amorphous arsenic-selenium-sulfur (30 at.% As, 39 at.% Se and 31 at.% S) by DFT (r2SCAN) (remark: a learned potential made the glass) -> static dielectric constant ε0 9.000
amorphous SiC0.81N0.571 (mass density 2.856 g cm⁻³) by DFT (r2SCAN) (remark: a learned potential made the glass) -> static dielectric constant ε0 10.887